DFT results

Within rev-vdW-DF2, an ordered monolayer of the alkyne C12H5F17 (R-C≡CH → RCC* + ½ H2, R = 1H,1H,2H,2H-perfluorodecyl) on bare Ni(111) (2.75 molecules per nm², 1 per cell) is found to have a n(gauche) for the tail bonds of 0 per cell, an average number of bonds formed with the substrate of 6 per molecule and a mean C_ads–Ni_surf bond length of 1.99 Å. (Zn, Sb) co-doped anatase TiO2 (4 Zn_Ti + 8 Sb_Ti in 12 f.u.) (space group Cm, lowest-energy configuration sampled, fully relaxed at zero pressure) was studied in PBEsol (remark: not checked against measurements), where its lowest Γ-point optical phonon frequency (36-atom cell, no LO-TO splitting) equals 80 cm^-1 and its ω_max(Γ) (optical modes, 36-atom cell, no LO-TO splitting) equals 794 cm^-1. CdTe (F-43m) with Cu on 3.12% of the Cd sites (4.5×10²⁰ cm⁻³) (periodic array of neutral dopants, at the undoped r2SCAN+rVV10 lattice) was studied in r2SCAN (remark: not checked against measurements), where its Δ(E_VBM − EF) on switching on spin-orbit coupling for the pristine host in the rigid-band approximation (RBA) at the same p-type carrier density equals 0.107 eV. A C atom (bonded to H and 2 C, and to Ta of the surface; C-C 1.49 Å, C-surface Ta 2.29 Å; one of 2 alike) of intact adsorbed benzene on bare cubic TaN(100), distorted (coverage 0.65 per nm²) was studied in PBEsol ΔSCF on r²SCAN+rVV10 geometries (remark: its lab check passed, but had no case like this; the thin slab distorts; the surface is metastable, as it has a lower form; the slab is probably too thin, so it may be 0.4 eV off), where its C 1s binding energy (referenced to the Fermi level, calibrated to one measured line) equals 284.23 eV. Within BEEF-vdW on rescaled rev-vdW-DF2 geometries, an adsorbed layer of atomic nitrogen on the Al/Ni-terminated NiAl(110) surface (N at a coverage of 5.7 × 10¹⁸ atoms m⁻²) (remark: the same calculation in rev-vdW-DF2 missed its lab check on pure metals) is found to have a ⟨E_ads⟩ per N, reference NH3(g) − 3/2 H2(g), negative if exothermic of 0.81 eV. an isolated Mo adatom at a close-packed step edge of V(110) was studied in PBEsol (remark: the same calculation in r2SCAN+rVV10 missed its lab check on metal adatoms; the adatom is metastable, as it's lower once it enters or rearranges the surface), where its adsorption energy at the step foot, relative to the free atom (negative = bound) equals -6.806 eV. Within r2SCAN, an O atom (bonded to 1 In, 1 Ga and 1 Zn; 2.49 Å from the defect) at interstitial H (charge -1; as H on metal; nearest metals In at 1.8 Å, Zn at 2.5 Å, Ga at 2.9 Å, In at 3.1 Å and Ga at 3.1 Å) in InGaZnO4 (amorphous, quench rate = 3 K/ps) (remark: not checked against measurements; a learned potential made the glass; usually not the lowest form at this charge; includes a lasting rearrangement of the glass; without the cell's charged background, about 0.2 eV higher per unit of positive charge; with the core hole its sign may differ) is found to have an initial-state O 1s binding energy relative to the average for oxygen in the defect-free film of -0.29 eV and an O 1s BE shift (initial state only, same atom, defective minus pristine) of 0.20 eV. CHOH adsorbed on the Al-terminated Ni2Al3(10-11) surface was studied in rev-vdW-DF2 (remark: this method missed its lab check), where its ΔE_form with CH4, H2O and H2 gases as the energy reference equals 1.02 eV. A silver atom occupying a titanium lattice site (Ag_Ti) in rutile TiO2 (charge -2, spin 1/2, about C2h symmetry, nucleus: Ti with 6 O at 1.85 to 2.00 Å, 3.58 Å from the atom with the most spin, mean of 4 alike) was studied in HSE06 (remark: not checked against measurements), where its ⁴⁷Ti quadrupolar coupling constant equals -31.1 MHz and its asymmetry parameter η equals 0.27. A C atom (in C8H20N2OTa; bonded to 3 H and C; one of 5 alike) of the adsorbed product of the step O-Ta(NtBu)(NEt2)2* + H2O → O-Ta(NtBu)(NEt2)(OH)* + HNEt2 (earlier: Ta(NtBu)(NEt2)3 binds at O-H and loses NEt2 as HNEt2) on hydroxylated (0001) surface of hexagonal La2O3 with 10.0 OH groups per nm² (adsorbed at a surface density of 0.83 × 10¹⁴ per cm²) was studied in HSE06 ΔSCF on r²SCAN+rVV10 geometries (remark: not checked against measurements; one of several forms of this termination; the surface is metastable, as it has a lower form; the product may have lower forms; a little less sure, as it converged slowly), where its core-level C 1s binding-energy shift (relative to C bonded to 3 H and C in gaseous Ta(NtBu)(NEt2)3, C-C 1.53 Å) equals -1.31 eV. A surface Ta atom (bonded to 10 Ta, and to Cl and Si of the adsorbate; 0.1 Å above the adsorbate-free surface's top heavy atom; Ta-Ta 2.82 to 3.39 Å, Ta-adsorbate Cl 2.64 Å, Ta-adsorbate Si 2.79 Å) beside reacted SiCl4 (split into ClSi (on Ta) and 3 × Cl (on Ta)) on clean Ta(110) surface (adsorbed at a surface density of 0.81 × 10¹⁴ per cm²) was studied in PBEsol ΔSCF on r²SCAN+rVV10 geometries (remark: its lab check passed, but had no case like this; other products may be lower), where its Ta 4f7/2 binding energy (referenced to the Fermi level, calibrated to one measured line) equals 22.16 eV and its Ta 4f7/2 BE shift from the substrate signal equals 0.59 eV. Within HISS, an N dangling bond (backed by two Si) with added OH near the interface of nitrided SiO2 on Si(001) (2.0 angstroms inside the SiO2 (amorphous) from interface 2) (remark: one site in one model; the site was built around H, so may be tight; a lower structure may be missing; not checked against measurements) is found to have a BE relative to a free OH radical (positive = bound), charge state 0 initial and final of 2.50 eV, an energy released on binding a free OH radical, EF at the VBM of Si of 2.50 eV, an Eb (>0 bound, free OH radical reference) at midgap EF of Si of 1.84 eV and an Eb relative to an isolated OH radical (positive if bound), EF at the conduction-band minimum of Si of 1.14 eV.